formula & space group & system & method & remark & result \\
\hline
monoclinic ordered Sc$_{0.25}$Ga$_{0.25}$Al$_{0.5}$N & Pm & +4.5% isotropic strain within the (010) plane & r²SCAN & - & E(ε) − E(0) 51.83 meV/atom; average of the two in-plane principal stresses (tension taken as positive) 15.42 GPa \\
GaN & - & +3% biaxial (0001) strain at constant perpendicular cell length & GGA-PBEsol & - & E(ε) − E(0) 27.89 meV/atom; average of the two in-plane principal stresses (tension taken as positive) 12.38 GPa \\
tetragonal ordered Hf$_{0.25}$Zr$_{0.75}$O$_{2}$ & P$\bar{4}$m2 & +0.8% isotropic strain within the (110) plane & SevenNet-0 (machine-learned potential) & - & E(ε) − E(0) 1.497 meV/atom; average of the two in-plane principal stresses (tension taken as positive) 2.541 GPa \\
trigonal ordered Mg$_{0.5}$Cd$_{0.5}$S$_{0.5}$Te$_{0.5}$ & P3m1 & +3% biaxial (0001) strain at constant perpendicular cell length & PW91 & - & E(ε) − E(0) 14.42 meV/atom; average of the two in-plane principal stresses (tension taken as positive) 2.465 GPa \\
monoclinic ordered Ga$_{0.625}$Al$_{0.375}$As$_{0.5}$Sb$_{0.5}$ & Cm & uniaxial ε_[100] = +2%, ε$_{⊥}$ = 0 & LDA & - & E(ε) − E(0) 3.776 meV/atom; σ$_{uniaxial}$ (tensile > 0) 2.485 GPa \\
monoclinic ordered Zr$_{0.125}$Ti$_{0.875}$N & C2/m & -1% isotropic strain within the (001) plane & PET-OMat-S (machine-learned potential) & - & E(ε) − E(0) 2.954 meV/atom; average of the two in-plane principal stresses (tension taken as positive) -4.782 GPa \\
orthorhombic ordered Hf$_{0.5}$Zr$_{0.5}$WP$_{2}$ & Pmm2 & -2.25% biaxial (010) strain at constant perpendicular cell length & GGA-PBE & - & E(ε) − E(0) 23.15 meV/atom; average of the two in-plane principal stresses (tension taken as positive) -10.50 GPa \\
rhombohedral ordered LiTa$_{0.5}$Nb$_{0.5}$O$_{3}$ & R$\bar{3}$ & +1.5% isotropic strain within the (0001) plane & MACE-MPA-0 (machine-learned potential) & - & E(ε) − E(0) 3.757 meV/atom; average of the two in-plane principal stresses (tension taken as positive) 3.557 GPa \\
cubic ordered InSb$_{0.25}$P$_{0.75}$ & P$\bar{4}$3m & +4.5% biaxial (001) strain at constant perpendicular cell length & GGA-PBEsol & - & E(ε) − E(0) 40.66 meV/atom; average of the two in-plane principal stresses (tension taken as positive) 4.751 GPa \\
MnNiAs2 & P-3m1 & -3.6% biaxial strain in the (0001) plane & MACE-MPA-0 (machine-learned potential) & not the ground state & E(ε) − E(0) 20.48 meV/atom; average of the two in-plane principal stresses (tension taken as positive) -4.601 GPa \\
Ba2ZrTiO6 & Amm2 & -1% uniaxial strain along [100] & PET-MAD-S 1.6 (machine-learned potential) & - & E(ε) − E(0) 1.095 meV/atom; σ$_{uniaxial}$ (tensile > 0) -2.452 GPa \\
In3GaSe3S & P3m1 & -1.2% biaxial strain in the (0001) plane & r2SCAN+rVV10 & - & E(ε) − E(0) 2.425 meV/atom; average of the two in-plane principal stresses (tension taken as positive) -1.207 GPa \\